Calculated properties

## CaTiCl6 (calcium titanium chloride) (R-3)
LC-ωPBE results
onset of strong absorption (10 per μm): 8.548 eV
reflectance at 589 nm: 6.914 %
refractive index at 589 nm: 1.714
extinction coefficient at 589 nm: 0.000
refractive index at 193 nm: 1.899
extinction coefficient at 193 nm: 0.000

## half-Heusler HfPtPb (F-43m)
DFT-HSE06 results
shear modulus (Hill average): 65.00 GPa
Young's modulus (Hill average): 169.5 GPa
elastic constant C11: 217.1 GPa
elastic constant C12: 107.4 GPa
elastic constant C44: 72.78 GPa
Poisson's ratio (Hill average): 0.304

## MnNi6Zn intermetallic (P-6m2), [1-100] axis strained uniaxially by -2.4%
DFT-r2SCAN results
net moment: 0.88 μB per atom

## Rh2TiGe (rhodium titanium germanide) (Fm-3m)
DFT-PBEsol results
energy of formation: -0.69 eV per atom

## Cr5Al2CN2 (R-3m), in the unit cell of Ti5Al2CN2
DFT-r2SCAN results
mean distance to the nearest neighbour: 2.222 Å
mean distance from the Cr site to its first shell of neighbours: 2.093 Å

## Y2TiIrSi2 (yttrium titanium iridium silicide) (P-4m2), in the unit cell of Y2TiCoSi2
DFT-HSE06 results
density of states within about 0.2 eV of the Fermi level: 0.688 states/eV per atom

## Ta3NbC4 (Fmm2)
rMS-RPBEl results
remark: doubtful: it includes the strain energy of another functional's geometry
energy of formation: -0.18 eV per atom

## BaAuAlH6 (barium gold aluminum hydride) (F-43m)
r2SCAN+D4 results
density of states within about 0.2 eV of the Fermi level: 0.120 states/eV per atom